| formula | symmetry | system | functional | result |
|---|---|---|---|---|
| NaAgF2 | P21/m | +2% uniaxial strain along [100] | GGA-PBEsol | frequency of the lowest Γ-point optical mode (negative values denote imaginary frequencies) 60.86 cm-1 |
| alpha-TiPt | - | - | BLYP | frequency of the lowest Γ-point optical mode (negative values denote imaginary frequencies) 49.04 cm-1 |
| BaBi2Te4 | R-3m | - | r²SCAN+rVV10 | frequency of the lowest Γ-point optical mode (negative values denote imaginary frequencies) 25.24 cm-1 |
| B1 TiC | - | ε_[001] = -1.5%, uniaxial | GFN1-xTB (tight binding) | frequency of the lowest Γ-point optical mode (negative values denote imaginary frequencies) 365.5 cm-1 |
| La₂Al₂O₂Se₃S | Pmc2₁ | constrained to the La₂Ga₂O₂Se₃S lattice | GGA-PBEsol | frequency of the lowest Γ-point optical mode (negative values denote imaginary frequencies) 62.43 cm-1 |
| InGa₂Al₃Sb₆ | P3m1 | pressure: 3 GPa | MACE-MPA-0 (machine-learned potential) | frequency of the lowest Γ-point optical mode (negative values denote imaginary frequencies) 26.29 cm-1 |
| Cd₂HgSe₃ | Imm2 | - | PET-OMat-S (machine-learned potential) | frequency of the lowest Γ-point optical mode (negative values denote imaginary frequencies) 27.47 cm-1; average κL at 300 K 1.984 W/m-K; average lattice thermal conductivity of the isotopically pure crystal at 300 K 1.998 W/m-K |
| Au₂Cu₃AgIn₂ | C222 | - | GGA-PBEsol | frequency of the lowest Γ-point optical mode (negative values denote imaginary frequencies) 43.65 cm-1 |
| NaLuO2 | P63/mmc | - | GGA-PBEsol | frequency of the lowest Γ-point optical mode (negative values denote imaginary frequencies) 31.12 cm-1; average κL at 300 K 8.961 W/m-K; phonon thermal conductivity perpendicular to the c-axis at 300 K 11.17 W/m-K; κL along the c axis at 300 K 4.547 W/m-K; average lattice thermal conductivity of the isotopically pure crystal at 300 K 8.964 W/m-K |
| ZnSe | - | ε_[110] = +2.25%, uniaxial | GGA-PBEsol | frequency of the lowest Γ-point optical mode (negative values denote imaginary frequencies) 203.4 cm-1 |
| ScNb2Si | P4/mmm | on the lattice of ScNb2Al | GGA-PBEsol | frequency of the lowest Γ-point optical mode (negative values denote imaginary frequencies) 126.1 cm-1 |
| Ca₂SnGeSe₄ | P2/m | under biaxial strain of -0.75% in the (001) plane | HSE | frequency of the lowest Γ-point optical mode (negative values denote imaginary frequencies) -44.14 cm-1 |
| In₃Al₂P₃Sb₂ | R3m | - | r²SCAN | frequency of the lowest Γ-point optical mode (negative values denote imaginary frequencies) 30.79 cm-1 |
| YHBrI | R3m | - | rVV10 | frequency of the lowest Γ-point optical mode (negative values denote imaginary frequencies) 83.73 cm-1 |
| CsAgZnTe₂ | I-4m2 | - | PET-OMat-S+D3(BJ) (machine-learned potential) | frequency of the lowest Γ-point optical mode (negative values denote imaginary frequencies) -27.50 cm-1 |
| BaO₄Br₂ | Ccce | - | BLYP+D3(BJ) | frequency of the lowest Γ-point optical mode (negative values denote imaginary frequencies) 50.22 cm-1; ⟨ε∞⟩ 3.457; n_avg (long-wavelength limit, mean over directions) 1.859 |